Hf<sub>3</sub>Te<sub>2</sub> in I4/mmm, under biaxial strain of +1.5% in the (001) plane, other dimensions fixed / optB88-vdW (remark: doubtful) / strain energy per atom: 7.436 meV/atom
CaF2-type CoSi<sub>2</sub>, uniaxial [111] strain of -2% / GFN1-xTB (tight binding) / strain energy per atom: 2.808 meV/atom / tension-positive uniaxial stress: -3.310 GPa
hexagonal BN, uniaxial [1-100] strain of +0.75% / GFN1-xTB (tight binding) / strain energy per atom: 1.239 meV/atom / tension-positive uniaxial stress: 5.660 GPa
3R-WS<sub>2</sub> in R3m, -2.4% strain along the [1-100] axis, no transverse cell relaxation / r2SCAN+D3(BJ) / strain energy per atom: 8.784 meV/atom / tension-positive uniaxial stress: -6.696 GPa
rhombohedral Al<sub>4</sub>C<sub>3</sub>, +3% strain along the [11-20] axis, no transverse cell relaxation / PBEsol / strain energy per atom: 9.748 meV/atom / tension-positive uniaxial stress: 9.025 GPa
Cu3N in Pm-3m, +3% uniaxial strain along [111] / OFR2 / strain energy per atom: 1.915 meV/atom / tension-positive uniaxial stress: 1.649 GPa
CsVOBrCl3 in P1, +2% biaxial strain in the (100) plane, other dimensions held / PBEsol / strain energy per atom: 1.292 meV/atom / mean in-plane stress σ<sub>∥</sub> (positive = tensile): 0.343 GPa
Na<sub>2</sub>ThP<sub>2</sub> in P-3m1, uniaxial [0001] strain of +1.5% / r2SCAN+SOC / strain energy per atom: 0.913 meV/atom / tension-positive uniaxial stress: 0.781 GPa
Sn<sub>3</sub>Ge<sub>2</sub>S<sub>10</sub> in P-3m1, (0001) biaxial strain, ε = -0.8% / r2SCAN+rVV10 / strain energy per atom: 1.540 meV/atom / mean in-plane stress σ<sub>∥</sub> (positive = tensile): -1.443 GPa
Sr<sub>2</sub>OI<sub>2</sub> in Ibam, (100) biaxial strain, ε = +2% / SCAN+rVV10 / strain energy per atom: 3.266 meV/atom / mean in-plane stress σ<sub>∥</sub> (positive = tensile): 0.826 GPa
YVO<sub>4</sub> in I4<sub>1</sub>/amd, sheared by +1.5% between the [001] and [100] axes / r2SCAN / strain energy per atom: 0.460 meV/atom / shear stress component: 0.739 GPa
Cs<sub>2</sub>GeCl<sub>5</sub>I in I4mm, (110) biaxial strain, ε = -0.75% / BEEF-vdW / strain energy per atom: 0.291 meV/atom / mean in-plane stress σ<sub>∥</sub> (positive = tensile): -0.118 GPa